DFT results

When Ni2Co2AgNb (Imm2) is calculated with DFT-PBEsol, the mixing enthalpy with respect to F-43m NbAgCo4 and F-43m NbAgNi4 is 12.86 meV atom⁻¹, the Poisson's ratio (Hill) is 0.292, the longitudinal wave speed cL in a polycrystal is 6.075 km s⁻¹, the vt (polycrystal) is 3.293 km s⁻¹ and the Debye temperature from elastic constants is 475.2 K.